ωB97M-V//ωB97X-D3(BJ) predicts that gaseous AsMe(tBu) (name: (tert-butyl)(methyl)arsenic) (remark: not checked against measurements) has an AIE of 7.27 eV. ωB97M-V//ωB97X-D3(BJ) predicts that gaseous NbF4(NHtBu) (name: (tert-butylamido)tetrafluoroniobium) (remark: not checked against measurements; the ion is at best metastable) has an AIE of 9.01 eV. ωB97M-V//ωB97X-D3(BJ) predicts that gaseous AsMe(SiMe3) (name: methyl(trimethylsilyl)arsenic) (remark: not checked against measurements) has an adiabatic ionization potential with rearrangement of the cation of 7.17 eV. ωB97M-V//ωB97X-D3(BJ) gives gaseous NbCl4(thf) (name: tetrachloro(tetrahydrofuran)niobium) (remark: not checked against measurements) an AIE of 7.28 eV. CCSD(T)//ωB97X-D3(BJ) gives gaseous Co(CO)(NO)(CNMe) (name: carbonyl(methyl isocyanide)(nitrosyl)cobalt) (remark: not checked against measurements) an AIE of 6.69 eV, a VEA of 0.38 eV, an adiabatic electron affinity of 1.24 eV and a vertical detachment energy of the anion of 2.05 eV. ωB97M-V//ωB97X-D3(BJ) gives gaseous SiF2(iPr-amd) (name: (N,N'-diisopropylacetamidinato)difluorosilicon) (remark: not checked against measurements) an AIE of 4.43 eV. CCSD(T)//ωB97X-D3(BJ) predicts that gaseous ZrF4(CO) (name: carbonyltetrafluorozirconium) (remark: not checked against measurements; DFT may falsely share the charge between the ion's pieces) has an adiabatic ionization energy (AIE) with the cation as a loose complex of fragments of 12.34 eV. ωB97M-V//ωB97X-D3(BJ) predicts that gaseous WEt4 (name: tetraethyltungsten) (remark: not checked against measurements) has an adiabatic ionization potential with rearrangement of the cation of 6.12 eV.